First-principles data

Crystal	Space group	Method	Remark	Strong-absorption onset (α = 10 μm⁻¹) [eV]
LaTaN$_{2}$O	Fmmm, no. 69	DFT-HSE06	doubtful: the k-mesh, or the interpolation on it, may be too coarse	2.413